With DFT (PBE), we obtain for Ca4Ni5As5 (space group #63) a largest atomic spin magnetic moment of 0.010 μB. With DFT (LDA), we obtain for MgZnO2 (space group P3m1) (remark: doubtful: it includes the strain energy of another functional's geometry) a ΔE vs. P-3m1 order of -1.152 meV per atom. Calculations on GaAl5P6 (space group #156) with RPBE yield a calculated E_gap of 1.83 eV. Calculations on Nb2S5 (space group #139) (6 GPa) with DFT (PBE) yield a N(E) within ~0.2 eV of E_F of 0.375 states/eV per atom.